Ac2KOsSe6 (Fm-3m) by TPSS → electronic density of states near the Fermi level (within about 0.2 eV) 0.712 states/eV per atom, spin polarization around the Fermi energy -13.52 %, maximum site-projected spin moment 1.543 Bohr magnetons
Cu4PtRh3 (P2/m), at 8 GPa by OFR2 → electronic density of states near the Fermi level (within about 0.2 eV) 0.868 states/eV per atom
zeta′-Au5Sn by PBEsol → electronic density of states near the Fermi level (within about 0.2 eV) 0.273 states/eV per atom
AlTiZn (P63/mmc) by HSE12s (remark: doubtful) → electronic density of states near the Fermi level (within about 0.2 eV) 0.218 states/eV per atom